Computed values

low-density a-InGaZnO4 model with ρ = 5.53 g·cm⁻³, In atom (with a share of the trapped electrons; neighbours O at 2.14, 2.16 and 2.18 Å; nearest metal Zn at 2.54 Å; 2.04 Å from the defect) at an O vacancy holding one H (charge -1; as H on metal; the missing O was bonded to 2 In, 1 Ga and 1 Zn; nearest metals Zn at 1.6 Å, In at 2.0 Å, In at 2.7 Å, Ga at 3.3 Å and Zn at 3.4 Å) by HSE06 ΔSCF on r2SCAN geometries (remark: not checked against measurements; a learned potential made the glass; metals trap two of the electrons, and in HSE06 such forms are almost never as stable as charge +1; includes a lasting rearrangement of the glass; without the cell's charged background, about 0.2 eV higher per unit of positive charge) => In 3d chemical shift in binding energy, referenced to the average of all In sites in the defect-free film -0.38 eV